First-principles data

wurtzite GaN (P63mc), Sb on Ga's site, charge +1, spin 1/2, about C3v symmetry, nucleus: Ga with 4 N at 1.92 to 1.97 Å, 3.88 Å from the atom with the most spin, mean of 6 alike by PBEsol on HSE06 geometries → nuclear quadrupole coupling constant (NQCC) of gallium-69 12.8 MHz, N↑ − N↓ in the atom's Voronoi cell 0.003 electrons